reactant complex of the gas-phase abstraction Ru(C6H6)(chd) + H → Ru(cyclo[CH2CHCHCHCHCH])(C6H6) + H2, doublet; chd: 1,3-cyclohexadiene | PBE0-D3(BJ)//ωB97X-D3(BJ) (remark: not checked against measurements) | ΔH(298 K) relative to separated reactants: -66.1 kJ mol⁻¹
gaseous W(tBu)F5 | PBE0-D3(BJ) | d(W-C), centre to ligand: 2.162 angstrom | d(W-F), centre to ligand: 1.850 angstrom | intrinsic atomic orbital charge on the central W: 2.29 e | Q_Bader of the central W: 3.19 e
NH + O → OH + N (all species adsorbed on Si-terminated IrSi(011), unit cell with b < a < c) | optB88-vdW//rev-vdW-DF2 (remark: not checked against measurements) | ΔE_rxn (species adsorbed separately): -0.42 eV
monoclinic ordered Hf₀.₅Zr₀.₅O₂ (space group Pc), C_O, polar orthorhombic phase, Hf and Zr in alternate (001) planes, charge -1, spin 1/2, on the O site with 2 Hf and 2 Zr at a mean 2.19 Å, about C1 symmetry, nucleus: Hf with 7 O at 2.04 to 2.25 Å, 4.23 Å from the atom with the most spin | PBEsol on HSE06 geometries (remark: this charge is never the stable one) | net unpaired spin inside the atomic Voronoi polyhedron: 0.006 electrons
bare molybdenum(110) versus amorphous TiO₂, OH coverage 4.1 nm⁻², initial uptake of MoCl5 after the inhibitor butylphosphonic acid (100 Pa; a full layer wherever it stays), P_prec = 10 Pa | transition-state theory on rev-vdW-DF2//r2SCAN+rVV10 (no better than guessing on published processes) (remark: this method missed its lab check on sticking probabilities; first steps on ideal surfaces, not a film's selectivity; one patch of a glass that a learned potential made; this approach missed its lab check on selectivity) | log10 uptake rate on Mo(110) minus log10 uptake rate on TiO₂ at 250 °C: -36.4
Rh2Si (space group Pnma), (101) surface, outer planes as cut: Rh/Rh/Si/Rh at depths of 0.0/0.2/0.5/0.8 Å, axes: 5.5 × 3.9 × 7.4 Å | optB88-vdW//rev-vdW-DF2 (remark: not checked against measurements) | work function: 4.99 eV
gaseous In(NH2)2⁺, cation of: diamidoindium | ωB97M-V//ωB97X-D3(BJ) | ground-state multiplicity: 1
normal near-interface Si-Si bond with H introduced at the site in model 2 of the SiO₂/Si(001) stack, at a depth of 1.9 Å in the Si from interface 1 | HSE06 (remark: one site in one model; the passivant doesn't stay bonded at the defect; the defect moves or rebonds away from this site) | net spin moment of the cell at charge 0: 1 μ_B | H–Si bond length, the shortest bond of the H atom, in charge state 0: 1.483 angstrom | Q(H) from IAO analysis, charge state 0: -0.14 e | Hirshfeld spin on the main spin-bearing atom, Si, q = 0: 0.54 μ_B
hydrogenated amorphous silicon, with 10% H (modelled as H12Si108), one H2O molecule | transition-state theory on r2SCAN+rVV10 (remark: not checked against measurements; a learned potential made the glass; for the intact gas, which may also react with the glass; uncertain by an order of magnitude or more; a real film may be far more permeable; in some cells the gas is partly an ion, which semilocal DFT favours, or a lower path may be missing, or what the saddle joins is unconfirmed, or one of the path's saddles is unconfirmed, so the barrier may be too low) | common logarithm of the infinite-dilution permeability in mol m⁻¹ s⁻¹ Pa⁻¹ at T = 200 °C (median of 5 supercells): -43.7 | common logarithm of the infinite-dilution permeability in mol m⁻¹ s⁻¹ Pa⁻¹ at T = 400 °C (median of 5 supercells): -35.4
gas-phase dissociative electron attachment e⁻ + Ag(PMe3) → Ag⁻ + PMe3 | PBE0-D3(BJ)//ωB97X-D3(BJ) (remark: not checked against measurements) | 0 K thermochemical threshold energy: -0.58 eV
monoclinic HfO2 (space group P21/c), Nb on Hf's site, charge -1, spin 1, about C1 symmetry, nucleus: Nb with 7 O at 2.11 to 2.28 Å, part of the defect and with the most spin | r2SCAN on HSE06 geometries (remark: not checked against measurements) | ⁹³Nb quadrupole coupling constant e²Qq/h: 41.4 MHz
F interstitial in an amorphous In-Ga mixed oxide (In:Ga = 3:1 by moles of metal), site occupied as fluoride at defect charge -1, F shared by two In cations 2.12 and 2.21 Å away, electron chemical potential at the CBM, ½F₂ reference state | HSE06 (remark: a learned potential made the glass; not checked against measurements; one site in one model) | energy of formation for charge state -1: -2.73 eV
InGaZnO4 (space group P2/m), vacancy of O, with its cations ordered, on the O site with 3 In + 1 Zn neighbours at a mean 2.12 Å, net spin 1 μB at charge +1 and 0 μB at charge 0, in a metastable form at charge 0 | DD-r2SCAN (remark: one charge is never the lowest (negative U)) | transition level ε(0/+) measured from the VBM: 3.12 eV | transition level ε(0/+) measured down from the CBM: 0.96 eV
cubic GaP (gallium monophosphide) (space group F4̄3m), Be_Ga at the (111) CTB, rotation-type twin, total supercell charge -1 | r2SCAN (VASP) | Bader charge of Be at the site nearest the fault plane: 1.6 e | distance from Be on the site closest to the fault plane to its nearest P neighbor: 2.217 angstrom | off-center displacement of Be at the site closest to the fault plane: 0.01 angstrom | QTAIM charge of Be at a site remote from the fault: 1.6 e | shortest nearest-neighbour distance d(Be–P) at a site remote from the fault: 2.215 angstrom | off-center displacement of Be far from the fault: 0.01 angstrom
gaseous CF3CO⁻, anion of: trifluoroacetyl radical | ωB97M-V//ωB97X-D3(BJ) | ground-state multiplicity: 1
hexagonal VSi₂ (vanadium disilicide) (space group P6₂22) | r2SCAN (remark: not checked against measurements) | area-normalised bulk conductance in the ballistic limit ([12̄10] direction, 300 K): 0.408 ×10¹⁵ S/m²